Simulation summary

## Al2O3 film on the GaN(0001) substrate, O atom (bonded to 3 Al at 1.79 to 1.85 Å; 2.6 Å from the defect's centre; 1.1 Å into the amorphous Al2O3 from the interface at the N face (000-1) of GaN) at an N vacancy (charge +1; 0.9 Å into the GaN from the interface at the N face (000-1) of GaN) in a stack
HSE06 results
remark: one small model of the interface; the glass has partly ordered
O IAO charge (ground state): -0.88 e